Simulation summary

Crystal & Space group & System & Method & Formation energy [eV] \\
\hline
alpha-zinc orthovanadate & - & neutral O-site vacancy, 8f position, fractional coordinates 0, 0.25, 0.23, oxygen-rich environment & r²SCAN & 4.97 \\
IrCa₃O₆ & P2₁/c & neutral Ca-site vacancy, 2a site (0, 0, 0), Ca-rich conditions & r²SCAN & 8.07 \\